- Fe3Ti5 (space group Cmmm, orthorhombic): LDA Debye temperature ΘD from the average sound velocity 397.6 K
- NiO2F (space group C2221): PBEsol Debye temperature ΘD from the average sound velocity 480.5 K
- SrLa2SnO6 (space group R-3): WC Debye temperature ΘD from the average sound velocity 370.6 K
- Au3NbSeTe3 (space group R3m, rhombohedral): PBEsol Debye temperature ΘD from the average sound velocity 162.0 K
- AgBiCa2S4 (space group P2/m, monoclinic), at the lattice parameters of Ca2AgBiSe4: PBEsol Debye temperature ΘD from the average sound velocity 191.9 K
- CLu3P (space group Cmcm, orthorhombic): HSE06 Debye temperature ΘD from the average sound velocity 323.2 K
- BaAgAl2 (space group R-3m): HSE06 Debye temperature ΘD from the average sound velocity 257.0 K
- In2Ir2MgNb3Ni (space group Amm2, orthorhombic): PBEsol Debye temperature ΘD from the average sound velocity 347.5 K